First-principles data

Task: estimate the DFT (PBEsol) result for a neutral Hf antisite on the Ti site in ordered Hf$_{0.5}$Ti$_{0.5}$Cr$_{2}$ [F-43m, #216] (24-atom host supercell, chemical potentials taken from the elemental phases).
Answer: formation enthalpy 0.1 eV

Task: estimate the PET-OMAD-S (machine-learned potential) result for a neutral Zr-on-Sc antisite in ScZrSnC [P-6m2] (32-atom cell, from the pure elements).
Answer: formation enthalpy -0.3 eV

Task: estimate the hybrid DFT (HSE06) result for a Sn substitutional on Sb (site 1 of 2) in Ca$_{8}$Sb$_{5}$Te [I-4, #82] (on 1 of 10 sublattice sites).
Answer: energy of substitution 1.6 eV

Q: What does hybrid DFT (HSE06) give for Cl substituting for Se in Cd6SSe2Te3 [Pmm2] (1 in 4)?
A: The energy of substitution is 0.8 eV.

Q: What does DFT (PBEsol) give for Mn substituting for Ti in TiTa4NbC6 [Pmm2] (1 in 4)?
A: The density of states within about 0.4 eV of the Fermi energy is 0.344 states/eV per atom, the spin polarization near the Fermi level is 0.35 %, the net magnetic moment of the simulation cell (spin only) is 2.171 μB and the highest spin magnetic moment among all atomic sites is 2.154 μB.

Task: estimate the DFT (r2SCAN) result for neutral interstitial H in Ti$_{5}$Ge$_{3}$ [Fmmm, #69] (32-atom host supercell).
Answer: density of states within about 0.4 eV of the Fermi energy 0.942 states/eV per atom

Task: estimate the r2SCAN+D3(BJ)-ATM result for Na$_{2}$RbSbO$_{4}$(100) surface [I-42m, #121] (thickness t = 11.9 Å).
Answer: surface energy σ 0.7 J/m²

Task: estimate the MVS result for a Hf substitutional on Sc (site 2 of 2) in Sc$_{4}$ZnC$_{2}$Bi [P-6m2, #187] (on 1 of 16 sublattice sites).
Answer: density of states within about 0.4 eV of the Fermi energy 0.473 states/eV per atom

Task: estimate the DFT (PBEsol) result for Ga$_{2}$Zn$_{3}$Ag$_{2}$(100) surface [C2/m, #12] (thickness t = 4.3 Å) (remark: doubtful).
Answer: density of states within about 0.2 eV of the Fermi energy 0.449 states/eV per atom

Q: What does DFT-LDA give for WNbCl$_{8}$ [C2, #5] (remark: doubtful: it includes the strain energy of another functional's geometry)?
A: The heat of formation is -1.3 eV per atom.

Task: estimate the HSE06+D3 result for an atomically thin sheet of GaIn$_{5}$TeSe$_{5}$ [Cm, #8] (2 ML) (remark: doubtful).
Answer: ionization potential 5.9 eV

Q: What does PET-OMat-S (machine-learned potential) give for Cu$_{2}$GeS$_{2}$Te(100) surface [Imm2, #44] (thickness t = 5.9 Å)?
A: The surface energy σ is 0.3 J/m².

Q: What does DFT (PBEsol) give for Bi$_{2}$Sc$_{5}$Sb$_{2}$Te [C2/m, #12]?
A: The heat of formation is -1.0 eV per atom.

Task: estimate the hybrid DFT (HSE06) result for a neutral Sn self-interstitial in SnPb$_{3}$S$_{4}$ [Pm, #6] (32-atom host supercell, chemical potentials taken from the elemental phases) (remark: doubtful: it includes the strain energy of another functional's geometry).
Answer: formation enthalpy 2.2 eV

Task: estimate the SG4 result for a (010) film of In5Ge (about 8 Å thick, with Ga for the outermost In) (remark: doubtful).
Answer: density of states within about 0.2 eV of the Fermi energy 0.418 states/eV per atom

Task: estimate the rMS-RPBEl result for ordered Ba$_{0.5}$Sr$_{0.25}$Ca$_{0.25}$ [P4/mmm, #123].
Answer: density of states within about 0.4 eV of the Fermi energy 1.546 states/eV per atom

Task: estimate the DFT (PBEsol) result for AgLi$_{2}$AsS$_{4}$ [I-42m, #121].
Answer: harmonic mean of the directional hole effective masses 1.326 m₀, G$_{H}$ 13.74 GPa, VRH Young's modulus 37.12 GPa, stiffness matrix element C11 58.65 GPa and stiffness matrix element C12 41.95 GPa

Task: estimate the PET-OMat-S (machine-learned potential) result for a Hg substitutional on Al (next to 12 Al) in Al$_{4}$Cu$_{2}$Ag [R-3m, #166] (on 1 of 16 sublattice sites).
Answer: energy of substitution 0.8 eV

Task: estimate the MACE-MPA-0 (machine-learned potential) result for Rh4Co [R-3m].
Answer: stiffness matrix element C44 120.2 GPa, VRH Poisson's ratio 0.280, v$_{L}$ (polycrystal) 6.252 km s⁻¹, polycrystalline shear wave velocity 3.457 km s⁻¹ and Debye temperature derived from elastic moduli 478.7 K

Q: What does DFT (PBEsol) give for Pd$_{2}$Nb$_{3}$(101) surface [I4/mmm, #139] (thickness t = 8.3 Å)?
A: The WF is 4.3 eV.

Q: What does optB88-vdW give for an atomically thin sheet of Ta$_{2}$Se?
A: The density of states within about 0.4 eV of the Fermi energy is 0.603 states/eV per atom.

Task: estimate the hybrid DFT (HSE06) result for Mg$_{3}$BN$_{3}$ [P4/mmm, #123].
Answer: onset of the high-absorption region (α ≥ 10/μm) 4.418 eV, reflectivity R(λ = 589 nm) 13.98 %, refractive index n (λ = 589 nm) 2.191, absorption index k at 589 nm 0.080, refractive index n (λ = 193 nm) 2.330 and absorption index k at 193 nm 0.519

Q: What does DFT (PBEsol) give for a neutral vacant Ag site in a sheet of AgBSe$_{2}$ (32-atom host supercell)?
A: The WF is 5.6 eV.

Q: What does HISS give for LaCaAsSe(11-20) surface [R3m, #160] (thickness t = 8.6 Å)?
A: The theoretical minimum direct band gap is 1.905 eV.

Q: What does DFT (r2SCAN) give for hcp Al(10-11) surface (thickness t = 10.9 Å)?
A: The WF is 4.2 eV.
Experiment gives Al (Fm-3m) a work function of 4.1 eV (gate electrode metal).

Task: estimate the r2SCAN+SOC result for Ir$_{3}$Si [I4/mcm, #140] (remark: doubtful: it includes the strain energy of another functional's geometry).
Answer: heat of formation -0.4 eV per atom
As measured, it has a formation enthalpy of -36.7 kcal/mol (298 K).

Task: estimate the DFT (r2SCAN) result for the (110) surface of Pd4AuSn [C2/m] (14.2 Å film).
Answer: WF 4.7 eV

Task: estimate the PBEsol+DMFT result for CuRu$_{2}$O$_{6}$(100) surface [P4$_{2}$/mnm, #136] (thickness t = 4.5 Å).
Answer: largest local d moment surviving at long times in the paramagnet 0.505 μB, maximum instantaneous local moment of a d shell 1.672 μB and ratio of the quasiparticle effective mass to the band mass 1.641

Task: estimate the DFT (PBEsol) result for Sn$_{3}$IrLa(100) surface [I4mm, #107] (thickness t = 11.9 Å).
Answer: WF 4.0 eV

Q: What does DFT (r2SCAN) give for a Sc substitutional on Pd (site 1 of 2) in D022 Pd$_{3}$Ta (on 1 of 27 sublattice sites)?
A: The energy of substitution is 0.7 eV.

Q: What does DFT (r2SCAN) give for ordered Al$_{0.375}$In$_{0.625}$P [C2/m, #12]?
A: The density of states within about 0.4 eV of the Fermi energy is 0.221 states/eV per atom.

Q: What does DFT (PBEsol) give for Co$_{3}$RhRu$_{2}$(11-20) surface [P3m1, #156] (thickness t = 7.9 Å)?
A: The magnetization M is 0.9 μ_B/atom.